Crystal  Symmetry  Case  Functional  Result  experiment
Cd2C  #225  -  PBEsol  volumetric mass density 8.203 g/cc; average nearest-neighbor distance 2.497 Å; lattice constant a 5.767 Å; mean bond length between the Cd site and its 4 nearest neighbours 2.497 Å  -
alpha-Sn  #227  -  PBE  volumetric mass density 5.397 g/cc; average nearest-neighbor distance 2.873 Å; lattice constant a 6.636 Å; mean bond length between the Sn site and its 4 nearest neighbours 2.873 Å  density = 5769 kg/m³ (α (grey tin), cubic), a = 6.491 Å (α, diamond, 298 K)
Ga3Al3P5As  #156  -  PBEsol  volumetric mass density 3.478 g/cc; average nearest-neighbor distance 2.370 Å; lattice constant a 3.872 Å; unit-cell parameter c 19.12 Å; mean bond length between the Ga site and its 4 nearest neighbours 2.378 Å  -
MgSn3  #194  -  PBEsol  volumetric mass density 6.341 g/cc; average nearest-neighbor distance 3.238 Å; lattice constant a 6.515 Å; unit-cell parameter c 5.420 Å; mean bond length between the Mg site and its 12 nearest neighbours 3.274 Å  -
SnGeO4  #216  -  PBE  volumetric mass density 2.806 g/cc; average nearest-neighbor distance 1.768 Å; lattice constant a 8.455 Å; mean bond length between the Sn site and its 4 nearest neighbours 1.924 Å  -
ZrPd4Te5Se5  #156  -  r2SCAN+rVV10  volumetric mass density 7.330 g/cc; average nearest-neighbor distance 2.656 Å; lattice constant a 3.887 Å; unit-cell parameter c 26.83 Å; mean bond length between the Zr site and its 6 nearest neighbours 2.890 Å  -
Mg3Hg  #194  -  PBE  volumetric mass density 5.334 g/cc; average nearest-neighbor distance 3.063 Å; lattice constant a 6.292 Å; unit-cell parameter c 4.966 Å; mean bond length between the Hg site and its 12 nearest neighbours 3.105 Å  a = 4.83, c = 8.62 Å (Na3As type)
RuPt2  #164  -  PBE  volumetric mass density 18.14 g/cc; average nearest-neighbor distance 2.717 Å; lattice constant a 2.768 Å; unit-cell parameter c 6.777 Å; mean bond length between the Pt site and its 12 nearest neighbours 2.780 Å  -
Pb2TiO4  #139  -  PBEsol  volumetric mass density 9.031 g/cc; average nearest-neighbor distance 2.117 Å; lattice constant a 3.887 Å; unit-cell parameter c 12.81 Å; mean bond length between the Pb site and its 9 nearest neighbours 2.711 Å  -
CdNiCl4  I-4  -  PBEsol  volumetric mass density 3.268 g/cc; average nearest-neighbor distance 2.262 Å; lattice constant a 6.303 Å; unit-cell parameter c 8.005 Å; mean bond length between the Ni site and its 4 nearest neighbours 2.219 Å  -
2H-AlP  -  -  r2SCAN  volumetric mass density 2.348 g/cc; average nearest-neighbor distance 2.367 Å; lattice constant a 3.862 Å; unit-cell parameter c 6.346 Å; shortest distance between aluminum and a neighbouring atom 2.367 Å  AlP (F-43m): density = 2.424 g/cm³
YSc3Al3N7  I4mm  -  PBE  volumetric mass density 4.364 g/cc; average nearest-neighbor distance 2.050 Å; lattice constant a 3.187 Å; unit-cell parameter c 30.19 Å; mean bond length between the Al site and its 6 nearest neighbours 2.152 Å  -
GaAlP2  #156  ordered, space group P3m1, 25% unlike pairs  PBE  volumetric mass density 3.158 g/cc; average nearest-neighbor distance 2.381 Å; lattice constant a 3.884 Å; unit-cell parameter c 25.55 Å  -
GeZn5O6  #156  -  PBE  volumetric mass density 5.255 g/cc; average nearest-neighbor distance 2.014 Å; lattice constant a 3.304 Å; unit-cell parameter c 16.56 Å; mean bond length between the Ge site and its 4 nearest neighbours 2.224 Å  -
NaZnO4  P2/m  -  PBEsol  volumetric mass density 3.942 g/cc; average nearest-neighbor distance 1.668 Å; lattice constant a 3.952 Å; b-axis lattice constant 3.167 Å; unit-cell parameter c 5.132 Å; angle β between the conventional lattice vectors a and c 92.16 °  -
PbSnSbBi  R3m  at 1.5 GPa  PBE  volumetric mass density 8.691 g/cc; longest Bi bond length in the first coordination shell 3.948 Å; volume strain ε_V -9.671 %  -
HgZnSSe  #156  -  PBE  volumetric mass density 6.210 g/cc; average nearest-neighbor distance 2.490 Å; lattice constant a 4.114 Å; mean bond length between the Hg site and its 4 nearest neighbours 2.624 Å  -
CsSr2AsI2  P-6m2  -  PBEsol  volumetric mass density 4.459 g/cc; average nearest-neighbor distance 3.346 Å; lattice constant a 4.540 Å; unit-cell parameter c 13.29 Å; mean bond length between the Cs site and its 6 nearest neighbours 3.709 Å  -
VPt7Si5Ge3  #6  -  PBEsol  volumetric mass density 12.09 g/cc; average nearest-neighbor distance 2.449 Å; lattice constant a 6.080 Å; b-axis lattice constant 3.583 Å; unit-cell parameter c 11.19 Å; angle β between the conventional lattice vectors a and c 90.34 °  -
YCrO3  #62  alternating spin-up and spin-down (110) planes  PBE  volumetric mass density 5.651 g/cc; average nearest-neighbor distance 2.043 Å  YCrO3 (perovskite, Pnma): density = 5.746 g/cm³ (from unit-cell volume)
HgZnTe2  #156  -  PBEsol  volumetric mass density 6.978 g/cc; average nearest-neighbor distance 2.679 Å; lattice constant a 4.426 Å; unit-cell parameter c 7.313 Å; mean bond length between the Te site and its 4 nearest neighbours 2.724 Å  -
Ga2SeS  #156  ordered, space group P3m1, 33% unlike pairs  PBE+D3(BJ)  volumetric mass density 4.505 g/cc; average nearest-neighbor distance 2.419 Å  -
GaB4P4As  #160  -  r2SCAN  volumetric mass density 3.798 g/cc; average nearest-neighbor distance 2.012 Å; lattice constant a 3.362 Å; unit-cell parameter c 41.79 Å; mean bond length between the B site and its 4 nearest neighbours 2.032 Å  -
Ni  Fm-3m  -  PBE  volumetric mass density 8.968 g/cc; average nearest-neighbor distance 2.486 Å; lattice constant a 3.516 Å; mean bond length between the Ni site and its 12 nearest neighbours 2.486 Å  density = 8.85 g/cm³ (fcc), a = 3.52 Å (cubic, 300 K)